First-principles data

Q: What does DFT-PBEsol give for the band of the torsion of OH bonded to Si (one mode per cell) at the reacting site after the step O-HfBr3* + H → O-HfBr2* + HBr (earlier: HfBr4 binds at O-H and loses Br as HBr) on α-cristobalite SiO2(101) with 4.9 single silanols per nm² (1.6 nm² cell) (remark: not checked against measurements; the product may have lower forms)?
A: The infrared intensity per cell for polarization perpendicular to the surface is 2.0 km/mol.